- AlRe2 (space group No. 139), (105) surface plane: r²SCAN surface energy γ 3.10 J/m2